DFT results

formula, space group, case, functional, remark, result
non-crystalline In-Ga oxide of metal composition In:Ga = 1:5, -, "O atom (bonded to 3 Ga at 1.85 to 1.87 Å), defect-free, quenched sample 2", LAK on r2SCAN geometries, such values missed their lab check; a learned potential made the glass, quadrupole coupling C_Q of ¹⁷O 4.66 MHz
dissociation of adsorbed CH3NH into adsorbed CH3N and H on Ni/Si-terminated NiSi(010) (b < a < c setting), -, -, harmonic transition-state theory on rev-vdW-DF2, this method missed its lab check on barriers, "log10 of the forward rate constant in s⁻¹ (200 °C) 4.3; log10 of the forward rate constant in s⁻¹ (300 °C) 5.9; log10 of the forward rate constant in s⁻¹ (400 °C) 7.1; log10 of the backward rate constant in s⁻¹ (300 °C, per site at unit coverages) 2.4"
surface reaction C2H2_ads → CHC_ads + H_ads on single-crystal Mo(111), -, -, r2SCAN+rVV10//rev-vdW-DF2, not checked against measurements, reaction energy (each species adsorbed separately) -0.39 eV
silylation channel of the gas-phase In(CH3)3 + SiHCl3 reaction leading to In(SiCl3)(CH3)2 + CH4, -, -, transition-state theory with Eckart tunneling on r2SCAN-D4//ωB97X-D3(BJ), not checked against measurements, "log10 of the rate constant in cm³ molecule⁻¹ s⁻¹ (100 °C, high-pressure limit) -29.2; log10 of the rate constant in cm³ molecule⁻¹ s⁻¹ (200 °C, high-pressure limit) -26.3; log10 of the rate constant in cm³ molecule⁻¹ s⁻¹ (300 °C, high-pressure limit) -24.3; log10 of the rate constant in cm³ molecule⁻¹ s⁻¹ (400 °C, high-pressure limit) -22.9"
"Si0.5Ge0.5(100)-(2×1) with one H per dimer atom, after taking up 3.3 HCl per nm²", -, "removal of one surface atom as GeH2(g), 1.23 nm² cell", rev-vdW-DF2//r2SCAN+rVV10, "not checked against measurements; a rebuilt layer, which a real surface needn't reach; an upper bound; one random arrangement of the alloy", "removal energy (at the easiest site found, with any ligands taken from the surface) 2.47 eV"
gas-phase dissociation GaMe2(vinyl) → GaMe2 + C2H3, -, -, ωB97M-V//ωB97X-D3(BJ), not checked against measurements, bond dissociation energy at 0 K 3.61 eV
a free-standing (101) film of 6 cation layers cut from tetragonal (P42/nmc) HfO2, -, "indexed on a 3.6 × 3.6 × 5.2 Å cell, bare, doped with 1 N for O and 1 F for O per 45 Å² cell, dopants in the middle layers", r2SCAN+rVV10, not checked against measurements; the doped film is only metastable, solution energy (taking up HF and NH3 and giving off H2O) 2.043 eV per N; magnitude of the change on doping in the vacuum-level step 0.10 eV
ScAl, Pm-3m, "interstitial Cl, most stable site, Cl next to 2 Al and 4 Sc", r2SCAN, -, shortest Cl-Al distance 2.28 Å; shortest Cl-Sc distance 2.46 Å; distance of Cl from the nearest ideal Al site 1.69 Å